Computed values

[r2SCAN ΔSCF on r2SCAN+rVV10 geometries] Mo(110), with half a layer of O in threefold hollows (2×1), surface Mo atom (bonded to 2 O and 10 Mo, and to O of the adsorbate; 1.1 Å below the adsorbate-free surface's top heavy atom) beside the adsorbed product of the step MeOH → OMe* + H* (MeOH dissociates at a bond to H), coverage 0.89 per nm² (remark: the product may have lower forms): Mo 3d5/2 binding energy (referenced to the Fermi level, calibrated to one measured line) = 228.41 eV, XPS chemical shift of Mo 3d5/2 from the substrate component = 0.51 eV, initial-state contribution to the substrate-referenced molybdenum 3d5/2 binding-energy shift = 0.64 eV, final-state component of the Mo 3d5/2 CLS (referenced to the substrate line) = -0.13 eV